{"formula": "X1-Lu₂SiO₅", "case": "calculated at 600 K", "xc": "DFT-r2SCAN", "phonon thermal conductivity in the a direction inside one 100 nm grain [W/mK]": 1.4, "b-axis κ_ph within one 100 nm crystallite [W/mK]": 2.1, "lattice thermal conductivity along the c axis within a single 100 nm grain [W/mK]": 1.8}
{"formula": "Hf2ZrNi4Sb4", "sg": "I-42m", "case": "at 300 K", "xc": "DFT-r2SCAN", "phonon thermal conductivity in the a direction inside one 100 nm grain [W/mK]": 4.7, "b-axis κ_ph within one 100 nm crystallite [W/mK]": 4.7, "lattice thermal conductivity along the c axis within a single 100 nm grain [W/mK]": 4.1}
{"formula": "Cr1 Ho1 O6 Te1", "sg": "P3̄1c, #163", "case": "calculated at 600 K", "xc": "r2SCAN+U", "phonon thermal conductivity in the a direction inside one 100 nm grain [W/mK]": 4.6, "b-axis κ_ph within one 100 nm crystallite [W/mK]": 4.6, "lattice thermal conductivity along the c axis within a single 100 nm grain [W/mK]": 3.7}
{"formula": "Cs3Lu2Cl9", "sg": "R-3c", "case": "at 300 K", "xc": "r2SCAN+rVV10", "phonon thermal conductivity in the a direction inside one 100 nm grain [W/mK]": 0.39, "b-axis κ_ph within one 100 nm crystallite [W/mK]": 0.39, "lattice thermal conductivity along the c axis within a single 100 nm grain [W/mK]": 0.41}
{"formula": "B2 C2 Mg1", "sg": "Pnnm, #58", "case": "calculated at 600 K", "xc": "DFT-r2SCAN", "phonon thermal conductivity in the a direction inside one 100 nm grain [W/mK]": 29, "b-axis κ_ph within one 100 nm crystallite [W/mK]": 4.2, "lattice thermal conductivity along the c axis within a single 100 nm grain [W/mK]": 42}
{"formula": "BaMn2Bi2", "sg": "I4/mmm", "case": "at 300 K", "xc": "r2SCAN+rVV10", "phonon thermal conductivity in the a direction inside one 100 nm grain [W/mK]": 1.4, "b-axis κ_ph within one 100 nm crystallite [W/mK]": 1.4, "lattice thermal conductivity along the c axis within a single 100 nm grain [W/mK]": 0.84}
{"formula": "B1 P1 Si2", "sg": "I4̄2d, #122", "case": "calculated at 600 K", "xc": "DFT-r2SCAN", "phonon thermal conductivity in the a direction inside one 100 nm grain [W/mK]": 29, "b-axis κ_ph within one 100 nm crystallite [W/mK]": 29, "lattice thermal conductivity along the c axis within a single 100 nm grain [W/mK]": 26}
{"formula": "Mg3 Ni5 O8", "sg": "R3̄m, #166", "case": "calculated at 300 K", "xc": "r2SCAN+U", "phonon thermal conductivity in the a direction inside one 100 nm grain [W/mK]": 12, "b-axis κ_ph within one 100 nm crystallite [W/mK]": 12, "lattice thermal conductivity along the c axis within a single 100 nm grain [W/mK]": 9.9}